DFT results

## clean α-Al$_2$O$_3$(1$\bar{1}$02) surface, surface O atom (bonded to 3 Al, and to Hf of the adsorbate; 0.2 Å above the adsorbate-free surface's top heavy atom; one of 2 alike) beside intact adsorbed HfCl4, coverage = 0.82/nm2
HSE06 ΔSCF on r2SCAN+rVV10 geometries results
remark: its lab check passed, but had no case like this
binding energy E$_b$ of the oxygen 1s level with respect to the vacuum level of the surface without adsorbates (calibrated to one measured line): 535.64 eV
O 1s CLS relative to the substrate component: -0.26 eV

## amine-functionalized monoclinic HfO$_2$(001) bearing 3.8 bridging NH$_2$ and 3.8 bridging OH groups per square nanometer, surface Hf atom (bonded to 5 O and N, and to F of the adsorbate; 1.1 Å below the adsorbate-free surface's top heavy atom) beside reacted XeF2 (split into Xe (with no bond to the surface) and 2 × F (on Hf)), coverage = 0.95/nm2
r2SCAN on r2SCAN+rVV10 geometries results
remark: the surface is metastable, as it has a lower form; other products may be lower
ground-state QTAIM charge of Hf: 2.65 e
q$_{Bader}$(Hf) with the core hole (hole charge included): 2.80 e

## 4H-carborundum, Mg atom occupying a Si lattice site neighboring a S atom occupying a C lattice site, 4H polytype, charge 0, C3v symmetry, local vibrational mode: the 3rd highest of 3, mostly of atoms other than the defect's Mg, in a phonon gap
RPBE at r2SCAN's lattice results
remark: its lab check passed, but had no case like this
ω$_{harm}$: 686 cm-1

## Fe adatom on free-standing monolayer 2H-MoTe$_2$
HSE06 results
remark: the same atoms are lower as another defect; the spin is unsure; may be a broken-symmetry spin state; such sites, shapes and spins missed their lab check
net spin polarization N_↑ − N_↓ in the -1 charge state: 3 μB